Compound & Case & Method & Remark & Number of ruptured substrate bonds in the final configuration \\
\hline
Si(100)-(2×1), with one Br on each dimer atom & one impact of a neutral 5 eV F atom, incident along the normal, aimed at a point 0.1 Å from the highest Si atom, on a line that passes 0.77 Å from Br 2.1 Å above the top and 0.10 Å from Si at the top, slab at 0 K & r2SCAN molecular dynamics & not checked against measurements; one trajectory, not a mean & 0.00 \\